First-principles data

We ran rev-vdW-DF2 on the band of the Si-O stretch of OH bonded to Si (the higher in wavenumber of 2 such; one mode per cell) at the reacting site after the step O-SiMe3* + SiH2(NEt2)2 → O-SiH2(NEt2)* + SiMe3(NEt2) (earlier: SiMe3(NMe2) binds at O-H and loses NMe2 as HNMe2) on (101)-oriented alpha-cristobalite SiO2 with 4.9 Q3 Si-OH surface sites per nm² (lateral cell size 1.6 nm²) (remark: such values missed their lab check in r2SCAN+rVV10; the product may have lower forms) and found that its harmonic frequency ω is 936 cm^-1.